Simulation summary

r²SCAN run on YbC2(101) slab (I4/mmm, #139), terminated by a half layer of Yb, with C beneath finished: workfunction = 1.58 eV
r²SCAN run on NbPd6Au(100) slab (P4/mmm, #123), terminated by 4 Pd, with NbPd2Au beneath finished: workfunction = 4.84 eV